At the LDA+U level, SrCaPbTiO<sub>6</sub> (I-4) shows a volume of 13 Å³/atom.
At the GGA-PBE level, theta-aluminum oxide (001) (5.5 Å thick layer) shows an electron affinity of 3.6 eV. When Al2O3 (phase not stated) is measured, the electron affinity is 1.92 eV.
According to GGA-PBEsol, Sc<sub>2</sub>InAlN<sub>4</sub> (010) (C2/m) (7.9 Å thick layer) has an ionization energy of 3.9 eV.
At the BLYP level, the (10-10) surface of hexagonal diamond Si (P63/mmc) (16.6 Å film, hydrogen-capped) shows an ionization energy of 4.4 eV.
At the GGA-PBE level, In<sub>2</sub>PSb (R-3m) shows a density of states within about 0.2 eV of the Fermi level of 0.493 states/eV per atom, a mean Fermi velocity of 7.702 10⁵ m/s, a shear modulus (Hill average) of 20.62 GPa, a Young's modulus (Hill average) of 55.14 GPa, an elastic constant C11 of 84.17 GPa and an elastic constant C12 of 45.70 GPa.
At the PET-OMAD-S (machine-learned potential) level, Tl2Ga2SeTeS2 (Pma2) shows a formation energy of -0.5 eV/atom.
At the r²SCAN level, a neutral N vacancy (next to 3 Sc and 3 Y) in YScAlN3 (P3m1) (24-atom cell) (remark: doubtful) shows a net spin moment of the cell of 0.126 μB and a largest spin moment on one atom of 0.021 μB.
According to rVV10, rutile molybdenum dioxide (001) (P4<sub>2</sub>/mnm) (5.4 Å thick layer) has a work function of 4.6 eV. In the lab, MoO2 (P21/c) shows a work function of 5.9 eV (photoemission spectroscopy).
At the GGA-PBE level, neutral V<sub>Fe</sub> in B2 TiFe (32-atom host supercell) shows a density of states within about 0.4 eV of the Fermi level of 0.445 states/eV per atom.
At the r2SCAN+D3(BJ) level, Na<sub>Ag</sub> in silver subfluoride (Ag<sub>2</sub>F) (5.56% Na-doped) (remark: doubtful: the k-mesh, or the interpolation on it, may be too coarse) shows a density of states within about 0.4 eV of the Fermi level of 0.106 states/eV per atom.
According to GGA-PBE, Ge<sub>2</sub>SnSi<sub>3</sub>N<sub>8</sub> (Cm) has a density of 5.527 g/cm³, a mean distance to the nearest neighbour of 1.891 Å, a lattice constant a of 9.996 Å, a lattice constant b of 5.779 Å, a lattice constant c of 5.835 Å and a β of the conventional cell of 124.9 °.
At the GGA-PBE level, a (001)-oriented surface of stishovite (silica) (P4<sub>2</sub>/mnm) (6.7 Å thick layer) shows an ionization energy of 6.8 eV. When SiO2 (amorphous) is measured, the ionisation energy is 9.4 eV.
According to PET-OMat-S (machine-learned potential), hexagonal close-packed zirconium (0001) (12.9 Å thick layer) has a surface energy of 1.8 J/m2. Experiment gives Zr (α (hcp), P63/mmc) a mean surface energy of 1.9 J/m².
According to RPBE, ScTaGe4 (F222) (remark: doubtful: it includes the strain energy of another functional's geometry) has a formation energy of -0.3 eV/atom.
According to optB88-vdW, neutral V<sub>Ta</sub> in TiTaNb<sub>2</sub>N<sub>4</sub> (P3m1) (32-atom host supercell) has a density of states within about 0.4 eV of the Fermi level of 0.372 states/eV per atom.
According to GGA-PBE, CsRbPtCl6 (F-43m) has a formation energy of -1.3 eV/atom.
At the PBE+D4 level, N<sub>O</sub> in LaOH (P4/nmm) (6.25% N-doped) shows a net spin moment of the cell of 1 μB and a largest spin moment on one atom of 0.726 μB.
At the DFT-LDA level, Al<sub>Si</sub> (site 1 of 5) in GeSi<sub>5</sub>N<sub>8</sub> (Pm) (20% Al-doped) (remark: doubtful) shows a net spin moment of the cell of 0.122 μB and a largest spin moment on one atom of 0.116 μB.
At the GGA-PBEsol level, Hf<sub>2</sub>Ti<sub>2</sub>VN<sub>5</sub> (Imm2) shows a computed band gap of 0.0 eV.
According to BLYP, L1₁-ordered PtCu (10-10) (6.2 Å thick layer) (remark: doubtful: it includes the strain energy of another functional's geometry) has a surface energy of 1.4 J/m2.
At the SevenNet-0 (machine-learned potential) level, HfZr<sub>2</sub>N<sub>3</sub> (10-10) (P-3m1) (11.1 Å thick layer) shows a surface energy of 2.0 J/m2.
At the PET-OMat-S (machine-learned potential) level, Al substituting for Hg in CdHgTe2 (R3m) (1 in 7) shows a substitution energy of -0.5 eV.
According to WC, Ga<sub>Si</sub> (site 1 of 2) in GeSi<sub>3</sub>O<sub>8</sub> (C2) (1 of 6 replaced) has a net spin moment of the cell of 1 μB and a largest spin moment on one atom of 0.134 μB.
At the GGA-PBEsol level, CsSrBr<sub>3</sub> (cesium strontium bromide) (Pnma) shows a formation energy of -2.2 eV/atom.
According to optB88-vdW, Sc2AsPO8 (I-4m2) has a bulk modulus of 157 GPa.
At the GGA-PBE level, CoPd (11-20) (R-3m) (4.0 Å thick layer) shows a density of states within about 0.2 eV of the Fermi level of 1.662 states/eV per atom, a spin polarisation near the Fermi level of -77.22 % and a largest spin moment on one atom of 2.050 μB.
According to GGA-PBE, neutral V<sub>Sc</sub> (site 2 of 2) in Sc<sub>4</sub>AlN<sub>5</sub> (R-3m) (40-atom host supercell) has a mean outward shift of the defect site's first shell of neighbours of 0.117 Å and a largest shift of a host atom of 0.120 Å.
At the SevenNet-l3i5 (machine-learned potential) level, TiTaGe<sub>2</sub>Si<sub>2</sub> (F222) shows a formation energy of -0.4 eV/atom.
According to HSE06@PBE, Ba<sub>2</sub>HfO<sub>4</sub> (001) (I4/mmm) (20.3 Å thick layer) has an ionization energy of 4.8 eV.
At the MEAM (force field) level, Ti5Co (R-3m) (remark: doubtful: it relaxed to a cell whose proportions differ from the given one's by over 8%) shows a bulk modulus of 123 GPa.
At the PET-OMat-S (machine-learned potential) level, Nb<sub>Ta</sub> in TaMoS<sub>4</sub> (P-6m2) (1 of 4 replaced) (remark: doubtful: it includes the strain energy of another functional's geometry) shows a substitution energy of 0.1 eV.
According to DFT-LDA, the (11-20) surface of In2AlSb3 (P3m1) (6.7 Å film) has an ionization energy of 4.9 eV.